the reaction HfH(cyclo[CCHCHCHCH])CpCl* → Hf(cyclo[CCHCHCHCH])CpCl* + H* on Hf/N-terminated HfN(100) by RPBE//rev-vdW-DF2 -> forward barrier Ea,fwd, referenced to the adsorbed reactant 0.69 eV
the reaction Co(CO)3* → Co(CO)2* + CO* on Si-terminated CoSi2(111) precovered with 2.7 Co per nm², 1.12 nm² cell by r2SCAN+rVV10//rev-vdW-DF2 (remark: the same calculation in rev-vdW-DF2 missed its lab check on clean surfaces' barriers; may include the slab's own magnetism) -> forward barrier Ea,fwd, referenced to the adsorbed reactant 0.16 eV